Simulation summary

TiN, (001) surface plane, 10.5 Å film / DFT-PBEsol / surface energy per unit area 1.5 J m⁻²
ZrLi [P4/nmm], (100) surface plane, 6.0 Å film / DFT-PBEsol / surface energy per unit area 1.2 J m⁻²
zinc-blende AlAs [F-43m], (110) surface, 4.0 Å film / CHGNet 0.3.0 (machine-learned potential) / surface energy per unit area 0.5 J m⁻²
CoAu3Cu2Sn6 [P-3m1], (10-10) surface plane, 7.2 Å film / PET-OMat-S (machine-learned potential) / surface energy per unit area 0.6 J m⁻²
MgO, (110) surface plane, 6.0 Å film / DFT-PBE (remark: doubtful: it includes the strain energy of another functional's geometry) / surface energy per unit area 2.3 J m⁻² [measured: MgO (Fm-3m): mean surface energy = 1 J/m² (298 K, in vacuum)]
ullmannite (NiSbS), (001) surface plane, 5.9 Å film / DFT-PBEsol / surface energy per unit area 0.7 J m⁻²
MgIn [P4/mmm], (110) surface plane, 13.9 Å film / DFT (LDA) / surface energy per unit area 0.7 J m⁻²
PbSnSe2 [R-3m], (11-20) surface plane, 17.3 Å film / r2SCAN+rVV10+SOC (remark: doubtful: it includes the strain energy of another functional's geometry) / surface energy per unit area 0.4 J m⁻²